Simulation summary

Within r²SCAN, Fe7Co4Ga [P4/mmm] is found to have a density of 8.36 g/cm³, a formation energy with respect to competing phases of 20 meV atom⁻¹, an E_coh of 4.70 eV per atom and a N(EF) of 0.35 per eV per atom. Within r²SCAN+rVV10, silicon monoselenide [Pmna] is found to have a density of 3.35 g/cm³, a formation energy with respect to competing phases of 66 meV atom⁻¹ and an E_coh of 4.07 eV per atom. Ni5O6 [C2/m] was studied in r²SCAN+U, where its density equals 6.12 g/cm³ and its formation energy with respect to competing phases equals 55 meV atom⁻¹. Ca2OTe [P4/nmm] was studied in r²SCAN+rVV10, where its density equals 4.11 g/cm³, its formation energy with respect to competing phases equals 27 meV atom⁻¹ and its E_coh equals 5.02 eV per atom. ZrNiGa [P-62m] was studied in GGA-PBEsol, where its density equals 7.97 g/cm³ and its N(EF) equals 0.33 per eV per atom. Within DFT-LDA, Zr3C2N [P-3m1] is found to have a density of 7.06 g/cm³, a formation energy with respect to competing phases of 8 meV atom⁻¹ and a N(EF) of 0.18 per eV per atom. Hf2AlB [P63/mmc] was studied in r²SCAN, where its density equals 9.16 g/cm³, its E_coh equals 6.03 eV per atom and its N(EF) equals 0.582 per eV per atom. Within r²SCAN, BaSi2O5 [Pnma] is found to have a density of 3.76 g/cm³, a formation energy with respect to competing phases of -8 meV atom⁻¹ and an E_coh of 6.37 eV per atom. When BaSi2O5 (Pnma) is measured, the density is 3.7 g/cm³ (orthorhombic, 298 K). Within r²SCAN+rVV10, Mg4CdS5 [P3m1] is found to have a density of 2.67 g/cm³, a formation energy with respect to competing phases of 43 meV atom⁻¹ and an E_coh of 3.87 eV per atom. Gd2SbO2 [I4/mmm] was studied in r²SCAN, where its density equals 7.68 g/cm³, its formation energy with respect to competing phases equals -45 meV atom⁻¹, its E_coh equals 6.15 eV per atom and its N(EF) equals 0.14 per eV per atom. Within r²SCAN, Na2ZnSe2 [Ibam] is found to have a density of 3.79 g/cm³, a formation energy with respect to competing phases of 6 meV atom⁻¹ and an E_coh of 2.85 eV per atom. Within r²SCAN+rVV10, Sc3SnO [Pm-3m] is found to have a density of 5.19 g/cm³, a formation energy with respect to competing phases of 67 meV atom⁻¹, an E_coh of 5.43 eV per atom and a N(EF) of 1.01 per eV per atom.